DFT results

| compound | space group | system | method | result | observed |
|---|---|---|---|---|---|
| rhombohedral ordered PbS0.25Te0.75 | R-3m | +3% biaxial strain in the (0001) plane | PET-MAD-S 1.6 (machine-learned potential) | mean atomic volume 34 Å³/atom | - |
| monoclinic Y4SnTe4 | C2/m | - | DFT-PBEsol | mean atomic volume 31 Å³/atom | - |
| Cr3B4 | Immm | at 12 GPa | r2SCAN-L | theoretical Eg 0.0 eV | Cr3B4 (Immm) at ambient pressure: band gap = 0 eV (metallic, no gap) |
| monoclinic Rb2Ga2As2O | C2/m | on the lattice of Rb2In2As2O | DFT-HSE06 | theoretical minimum direct energy gap 1.114 eV; median energy of optical transitions 4.502 eV | - |